Computed values

Task: estimate the r2SCAN + SOC result for negative charge carriers (e⁻) in ordered CaSe0.5S0.5 (#129).
Answer: S at carrier concentration 1e+18 cm⁻³ and T = 600 K -589 μV K⁻¹, S at carrier concentration 1e+19 cm⁻³ and T = 600 K -392 μV K⁻¹, S at carrier concentration 1e+20 cm⁻³ and T = 600 K -202 μV K⁻¹ and S at carrier concentration 1e+21 cm⁻³ and T = 600 K -65 μV K⁻¹

Q: What does HSE06 + SOC give for holes in In5S5Br (Pmn21)?
A: The S at carrier concentration 1e+18 cm⁻³ and T = 600 K is 582 μV K⁻¹, the S at carrier concentration 1e+19 cm⁻³ and T = 600 K is 384 μV K⁻¹, the S at carrier concentration 1e+20 cm⁻³ and T = 600 K is 191 μV K⁻¹ and the S at carrier concentration 1e+21 cm⁻³ and T = 600 K is 38 μV K⁻¹.

Q: What does HSE06 + SOC give for hole carriers in BaPt(PO4)2 (#12)?
A: The S at carrier concentration 1e+18 cm⁻³ and T = 600 K is 741 μV K⁻¹, the S at carrier concentration 1e+19 cm⁻³ and T = 600 K is 542 μV K⁻¹, the S at carrier concentration 1e+20 cm⁻³ and T = 600 K is 344 μV K⁻¹ and the S at carrier concentration 1e+21 cm⁻³ and T = 600 K is 150 μV K⁻¹.

Task: estimate the HSE06 result for hole carriers in huntite-type DyAl3(BO3)4 (remark: The holes are so heavy that they may hop rather than move in bands, which the calculation assumes).
Answer: S at carrier concentration 1e+18 cm⁻³ and T = 600 K 918 μV K⁻¹, S at carrier concentration 1e+19 cm⁻³ and T = 600 K 720 μV K⁻¹, S at carrier concentration 1e+20 cm⁻³ and T = 600 K 522 μV K⁻¹ and S at carrier concentration 1e+21 cm⁻³ and T = 600 K 326 μV K⁻¹

Q: What does HSE06 + SOC give for hole carriers in alpha-cristobalite GeO2 (#92)?
A: The S at carrier concentration 1e+18 cm⁻³ and T = 600 K is 785 μV K⁻¹, the S at carrier concentration 1e+19 cm⁻³ and T = 600 K is 587 μV K⁻¹, the S at carrier concentration 1e+20 cm⁻³ and T = 600 K is 391 μV K⁻¹ and the S at carrier concentration 1e+21 cm⁻³ and T = 600 K is 215 μV K⁻¹.

Task: estimate the r2SCAN + SOC result for electrons in RhSiTe (P21/c) (remark: The undoped crystal's own electrons and holes change the coefficient by 10 μV/K or more up to 10¹⁸ per cm³ at 600 K and up to 10¹⁹ at 900 K, and the second set's often at heavier doping and lower temperature too. Those values, of which some even have their sign reversed, hang on the gap, and on giving electrons and holes the same relaxation time. r2SCAN usually makes a gap too narrow. HSE06 gives these bands a gap of 0.95 eV).
Answer: S at carrier concentration 1e+18 cm⁻³ and T = 600 K -542 μV K⁻¹, S at carrier concentration 1e+19 cm⁻³ and T = 600 K -403 μV K⁻¹, S at carrier concentration 1e+20 cm⁻³ and T = 600 K -242 μV K⁻¹ and S at carrier concentration 1e+21 cm⁻³ and T = 600 K -132 μV K⁻¹

Task: estimate the r2SCAN + SOC result for hole carriers in ZnBeSe2 (#31).
Answer: S at carrier concentration 1e+18 cm⁻³ and T = 600 K 553 μV K⁻¹, S at carrier concentration 1e+19 cm⁻³ and T = 600 K 357 μV K⁻¹, S at carrier concentration 1e+20 cm⁻³ and T = 600 K 178 μV K⁻¹ and S at carrier concentration 1e+21 cm⁻³ and T = 600 K 70 μV K⁻¹

Q: What does r2SCAN + SOC give for hole carriers in beta-Si3N4?
A: The S at carrier concentration 1e+18 cm⁻³ and T = 600 K is 661 μV K⁻¹, the S at carrier concentration 1e+19 cm⁻³ and T = 600 K is 463 μV K⁻¹, the S at carrier concentration 1e+20 cm⁻³ and T = 600 K is 269 μV K⁻¹ and the S at carrier concentration 1e+21 cm⁻³ and T = 600 K is 114 μV K⁻¹.

Q: What does HSE06 + SOC give for negative charge carriers (e⁻) in Cu2HgGeTeS3 (#8)?
A: The S at carrier concentration 1e+18 cm⁻³ and T = 600 K is -345 μV K⁻¹, the S at carrier concentration 1e+19 cm⁻³ and T = 600 K is -178 μV K⁻¹ and the S at carrier concentration 1e+20 cm⁻³ and T = 600 K is -85 μV K⁻¹.

Q: What does HSE06 + SOC give for negative charge carriers (e⁻) in IrPTe (#198)?
A: The S at carrier concentration 1e+18 cm⁻³ and T = 600 K is -531 μV K⁻¹, the S at carrier concentration 1e+19 cm⁻³ and T = 600 K is -335 μV K⁻¹, the S at carrier concentration 1e+20 cm⁻³ and T = 600 K is -155 μV K⁻¹ and the S at carrier concentration 1e+21 cm⁻³ and T = 600 K is -59 μV K⁻¹.

Task: estimate the HSE06 + SOC result for negative charge carriers (e⁻) in CaLaON (#123).
Answer: S at carrier concentration 1e+18 cm⁻³ and T = 600 K -492 μV K⁻¹, S at carrier concentration 1e+19 cm⁻³ and T = 600 K -297 μV K⁻¹ and S at carrier concentration 1e+20 cm⁻³ and T = 600 K -128 μV K⁻¹

Task: estimate the r2SCAN + SOC result for hole carriers in InSe3 (#1) (remark: The undoped crystal's own electrons and holes change the coefficient by 10 μV/K or more up to 10¹⁹ per cm³ at 900 K, and the second set's often at heavier doping and lower temperature too. Those values, of which some even have their sign reversed, hang on the gap, and on giving electrons and holes the same relaxation time. r2SCAN usually makes a gap too narrow. HSE06 gives these bands a gap of 1.37 eV).
Answer: S at carrier concentration 1e+18 cm⁻³ and T = 600 K 689 μV K⁻¹, S at carrier concentration 1e+19 cm⁻³ and T = 600 K 494 μV K⁻¹, S at carrier concentration 1e+20 cm⁻³ and T = 600 K 296 μV K⁻¹ and S at carrier concentration 1e+21 cm⁻³ and T = 600 K 97 μV K⁻¹

Task: estimate the HSE06 + SOC result for holes in Sr2MgWO6 (I4/m).
Answer: S at carrier concentration 1e+18 cm⁻³ and T = 600 K 806 μV K⁻¹, S at carrier concentration 1e+19 cm⁻³ and T = 600 K 608 μV K⁻¹, S at carrier concentration 1e+20 cm⁻³ and T = 600 K 410 μV K⁻¹ and S at carrier concentration 1e+21 cm⁻³ and T = 600 K 214 μV K⁻¹

Task: estimate the HSE06 + SOC result for hole carriers in InGa2AlO6 (#15).
Answer: S at carrier concentration 1e+18 cm⁻³ and T = 600 K 753 μV K⁻¹, S at carrier concentration 1e+19 cm⁻³ and T = 600 K 555 μV K⁻¹, S at carrier concentration 1e+20 cm⁻³ and T = 600 K 356 μV K⁻¹ and S at carrier concentration 1e+21 cm⁻³ and T = 600 K 159 μV K⁻¹

Task: estimate the HSE06 + SOC result for hole carriers in Ag3CrO4Cl (#129).
Answer: S at carrier concentration 1e+18 cm⁻³ and T = 600 K 734 μV K⁻¹, S at carrier concentration 1e+19 cm⁻³ and T = 600 K 535 μV K⁻¹, S at carrier concentration 1e+20 cm⁻³ and T = 600 K 337 μV K⁻¹ and S at carrier concentration 1e+21 cm⁻³ and T = 600 K 139 μV K⁻¹

Q: What does HSE06 + SOC give for negative charge carriers (e⁻) in ZrS2 (#166)?
A: The S at carrier concentration 1e+18 cm⁻³ and T = 600 K is -630 μV K⁻¹, the S at carrier concentration 1e+19 cm⁻³ and T = 600 K is -432 μV K⁻¹, the S at carrier concentration 1e+20 cm⁻³ and T = 600 K is -240 μV K⁻¹ and the S at carrier concentration 1e+21 cm⁻³ and T = 600 K is -88 μV K⁻¹.

Task: estimate the HSE06 + SOC result for hole carriers in ordered In2Se0.5S2.5 (#59).
Answer: S at carrier concentration 1e+18 cm⁻³ and T = 600 K 653 μV K⁻¹, S at carrier concentration 1e+19 cm⁻³ and T = 600 K 456 μV K⁻¹, S at carrier concentration 1e+20 cm⁻³ and T = 600 K 264 μV K⁻¹ and S at carrier concentration 1e+21 cm⁻³ and T = 600 K 109 μV K⁻¹

Task: estimate the r2SCAN + SOC result for negative charge carriers (e⁻) in BiSbS3 (#62) (remark: The undoped crystal's own electrons and holes change the coefficient by 10 μV/K or more up to 10¹⁸ per cm³ at 900 K, and the second set's often at heavier doping and lower temperature too. Those values hang on the gap, and on giving electrons and holes the same relaxation time. r2SCAN usually makes a gap too narrow. HSE06 gives these bands a gap of 1.39 eV).
Answer: S at carrier concentration 1e+18 cm⁻³ and T = 600 K -567 μV K⁻¹, S at carrier concentration 1e+19 cm⁻³ and T = 600 K -370 μV K⁻¹, S at carrier concentration 1e+20 cm⁻³ and T = 600 K -180 μV K⁻¹ and S at carrier concentration 1e+21 cm⁻³ and T = 600 K -31 μV K⁻¹

Q: What does HSE06 + SOC give for negative charge carriers (e⁻) in CuAuIn2Se4 (#121)?
A: The S at carrier concentration 1e+18 cm⁻³ and T = 600 K is -150 μV K⁻¹ and the S at carrier concentration 1e+19 cm⁻³ and T = 600 K is -87 μV K⁻¹.

Task: estimate the r2SCAN + SOC result for holes in ZrSe2 (R-3m) (remark: The undoped crystal's own electrons and holes change the coefficient by 10 μV/K or more up to 10¹⁹ per cm³ at 600 K and up to 10¹⁹ at 900 K, and the second set's often at heavier doping and lower temperature too. Those values, of which some even have their sign reversed, hang on the gap, and on giving electrons and holes the same relaxation time. r2SCAN usually makes a gap too narrow. HSE06 gives these bands a gap of 0.71 eV).
Answer: S at carrier concentration 1e+18 cm⁻³ and T = 600 K 158 μV K⁻¹, S at carrier concentration 1e+19 cm⁻³ and T = 600 K 346 μV K⁻¹, S at carrier concentration 1e+20 cm⁻³ and T = 600 K 192 μV K⁻¹ and S at carrier concentration 1e+21 cm⁻³ and T = 600 K 65 μV K⁻¹

Task: estimate the r2SCAN + SOC result for negative charge carriers (e⁻) in Ca(PF6)F (#2).
Answer: S at carrier concentration 1e+18 cm⁻³ and T = 600 K -531 μV K⁻¹, S at carrier concentration 1e+19 cm⁻³ and T = 600 K -334 μV K⁻¹, S at carrier concentration 1e+20 cm⁻³ and T = 600 K -152 μV K⁻¹ and S at carrier concentration 1e+21 cm⁻³ and T = 600 K -42 μV K⁻¹

Q: What does HSE06 + SOC give for negative charge carriers (e⁻) in 2H-YCuO2 (#194)?
A: The S at carrier concentration 1e+18 cm⁻³ and T = 600 K is -660 μV K⁻¹, the S at carrier concentration 1e+19 cm⁻³ and T = 600 K is -462 μV K⁻¹, the S at carrier concentration 1e+20 cm⁻³ and T = 600 K is -268 μV K⁻¹ and the S at carrier concentration 1e+21 cm⁻³ and T = 600 K is -107 μV K⁻¹.

Q: What does r2SCAN + SOC give for negative charge carriers (e⁻) in SrMgSn (#62) (remark: The undoped crystal's own electrons and holes change the coefficient by 10 μV/K or more up to 10²⁰ per cm³ at 300 K, up to 10²⁰ at 600 K and up to 10²⁰ at 900 K, and the second set's often at heavier doping and lower temperature too. Those values hang on the overlap, and on giving electrons and holes the same relaxation time. r2SCAN can close a real gap. HSE06 gives these bands no gap)?
A: The S at carrier concentration 1e+18 cm⁻³ and T = 600 K is -47 μV K⁻¹, the S at carrier concentration 1e+19 cm⁻³ and T = 600 K is -62 μV K⁻¹, the S at carrier concentration 1e+20 cm⁻³ and T = 600 K is -142 μV K⁻¹ and the S at carrier concentration 1e+21 cm⁻³ and T = 600 K is -80 μV K⁻¹.

Q: What does r2SCAN + SOC give for negative charge carriers (e⁻) in Na4SnO3 (#9)?
A: The S at carrier concentration 1e+18 cm⁻³ and T = 600 K is -647 μV K⁻¹, the S at carrier concentration 1e+19 cm⁻³ and T = 600 K is -449 μV K⁻¹, the S at carrier concentration 1e+20 cm⁻³ and T = 600 K is -252 μV K⁻¹ and the S at carrier concentration 1e+21 cm⁻³ and T = 600 K is -83 μV K⁻¹.